| crystal | case | functional | remark | binding energy to a neighbouring Ti vacancy (positive if they attract) [eV] |
|---|---|---|---|---|
| Y_Ti in a-Ti₃₅Al₁₅N₅₀ | unweighted average over sites | r2SCAN | not checked against measurements; a learned potential made the glass; only 1 site gave a value; sites were chosen for an easy hop of the host's atom | 0.98 |